H-covered Si(001)-2×1 with rebonded SB steps, reaction SiCl2(g) + H* → SiHCl2* (insertion in a surface bond) at a surface Si atom that is rebonded to a step, A = 4.73 nm² per surface cell by transition-state theory on HSE06-D3(BJ)//r²SCAN+rVV10 (remark: not checked against measurements) => log10 of the rate of crossing the barrier in s⁻¹ (from the gas at 1 Torr, per free site, 400 °C) 2.2, log10 of the rate of crossing the barrier in s⁻¹ (from the gas at 1 Torr, per free site, 600 °C) 2.1, log10 of the rate of crossing the barrier in s⁻¹ (from the gas at 1 Torr, per free site, 800 °C) 2.1, log10 of the rate of crossing the barrier in s⁻¹ (from the gas at 1 Torr, per free site, 1000 °C) 2.1, log10 of the rate constant of crossing the barrier in s⁻¹ (from the adsorbed state, 400 °C) 6.1, log10 of the rate constant of crossing the barrier in s⁻¹ (from the adsorbed state, 600 °C) 7.5
single-silanol-terminated (101) surface of α-cristobalite SiO2 with a hydroxyl density of 4.9 nm⁻², etch step (*O)Si(CH3)3 + HF(g) → *OH + SiF(CH3)3(g) (HF breaking the last Si-O back bond), simulation cell of 1.63 nm² by transition-state theory on HSE06-D3(BJ)//r²SCAN+rVV10 with a ωB97M-V cluster correction (remark: r2SCAN+rVV10 missed its lab check on barriers; a lower path may exist) => log10 of the rate of crossing the barrier in s⁻¹ (from the gas at 1 Torr, per free site, 25 °C) -12.9, log10 of the rate of crossing the barrier in s⁻¹ (from the gas at 1 Torr, per free site, 250 °C) -6.4, log10 of the rate of crossing the barrier in s⁻¹ (from the gas at 1 Torr, per free site, 600 °C) -2.9, log10 of the rate constant of crossing the barrier in s⁻¹ (from the adsorbed state, 25 °C) -12.0, log10 of the rate constant of crossing the barrier in s⁻¹ (from the adsorbed state, 250 °C) -1.3, log10 of the rate constant of crossing the barrier in s⁻¹ (from the adsorbed state, 600 °C) 4.5
H-covered Si(001)-2×1, reaction SnCl4(g) + H* → SnCl3* + HCl(g) (exchange with a surface group; the two bonds swap partners) at a surface Ge atom next to Ge, 2.36 nm² cell by transition-state theory on ωB97M-V//r²SCAN+rVV10 (remark: not checked against measurements; other bonds change too) => log10 of the rate of crossing the barrier in s⁻¹ (from the gas at 1 Torr, per free site, 400 °C) -4.6, log10 of the rate of crossing the barrier in s⁻¹ (from the gas at 1 Torr, per free site, 600 °C) -3.0, log10 of the rate of crossing the barrier in s⁻¹ (from the gas at 1 Torr, per free site, 800 °C) -1.9, log10 of the rate of crossing the barrier in s⁻¹ (from the gas at 1 Torr, per free site, 1000 °C) -1.2, log10 of the rate constant of crossing the barrier in s⁻¹ (from the adsorbed state, 400 °C) 3.5, log10 of the rate constant of crossing the barrier in s⁻¹ (from the adsorbed state, 600 °C) 5.7